First-principles data

Q: What does DFT (r2SCAN) give for the complex formed by a lithium substitutional on gallium and hydrogen in an interstitial position in monoclinic Ga₂O₃ (-1 charge state, on the gallium site with 4 oxygen neighbors between 1.84 and 1.87 Å) (remark: such values missed their lab check, which had only other elements)?
A: The Ga 2p binding energy shift from the defect-free crystal in the initial-state approximation, for one atom 2.9 Å from the defect centre (lower value of 2 site types at this distance) is -0.41 eV, the initial-state Ga 2p core-level binding energy shift relative to the pristine crystal, averaged over 2 atoms at 2.9 Å from the defect center (higher value of 2 inequivalent site types at that distance) is -0.09 eV, the initial-state Ga 2p core-level shift (CLS) in binding energy vs. pristine bulk, mean over 2 atoms 3.1 Å from the defect centre is -0.70 eV, the initial-state Ga 2p core-level shift (CLS) in binding energy vs. pristine bulk, mean over 2 atoms 3.6 Å from the defect centre is -0.15 eV and the initial-state Ga 2p core-level shift (CLS) in binding energy vs. pristine bulk, mean over 2 atoms 4.0 Å from the defect centre is -0.61 eV.